Q: What does PBEsol, with HSE06's band energies give for 1T-HfS2 (carriers: electrons)?
A: The electron mobility μ_n parallel to c (tetragonal, trigonal or hexagonal symmetry) is 14 cm² V⁻¹ s⁻¹, the weighted electron mobility μ(m*_DOS/m_e)^(3/2) is 110 cm² V⁻¹ s⁻¹, the electron transport relaxation time τ_e is 14 fs, the absolute value of the Seebeck coefficient S at n = 10¹⁸ cm⁻³ (n-type, same model) is 540 uV/K and the n-type density-of-states effective mass from HSE06 bands is 2.05 m_0.